First-principles data

Within r2SCAN + transition-state theory, interstitial H in amorphous In2O3 (in cells of 150 atoms) (mean over samples) (remark: a learned potential made the glass; the activation energy is too high, to judge by measurements on In-Ga-Zn oxides) is found to have a lg(D / cm² s⁻¹) at 100 °C for q = +1 of -18.5, a lg(D / cm² s⁻¹) at 200 °C for q = +1 of -14.9, a lg(D / cm² s⁻¹) at 300 °C for q = +1 of -12.6 and a lg(D / cm² s⁻¹) at 400 °C for q = +1 of -11.0.